compound	space group	experiment	theory	calculated E_gap [eV]
Nb3SBr7	P3m1	-	GW (G0W0 from r²SCAN)	1.64
F2Na9O20Si4U3	P2/m, #10	-	HSE06 hybrid DFT	2.01
BiLiO6Sr3	C2/c, #15	-	HSE06 hybrid DFT	3.68
PbYb2	P6_3/mmc, #194	-	HSE06 hybrid DFT	0.00
Al3AuLa2	Fmmm, #69	-	r2SCAN meta-GGA	0.00
Ba2O7Si2Zn	C2/c, #15	-	HSE06 hybrid DFT	5.92
Cl8CsFe2Pb	P-1, #2	-	r²SCAN+U+rVV10	0.00
AcFH2	P6_3/mmc, #194	-	r2SCAN meta-GGA	2.83
AgAs3Cu4O12	C2/c, #15	-	HSE06 hybrid DFT	3.35
B2 thorium monoselenide	-	ThSe (Fm-3m): band gap 0 eV (a metal, no gap)	HSE06 hybrid DFT	0.00
Ag3O12V4	P1, #1	-	HSE06 hybrid DFT	0.81
NaO5TaV	C2/c, #15	-	HSE06 hybrid DFT	2.29
InIrSn	F-43m, #216	-	HSE06 hybrid DFT	0.00
LaAcPd2P2	P-3m1	-	HSE06 hybrid DFT	0.00
BiIn2SbTe4	P2/m, #10	-	r²SCAN+rVV10	0.00
MgNi2P	Cmcm, #63	-	r2SCAN meta-GGA	0.00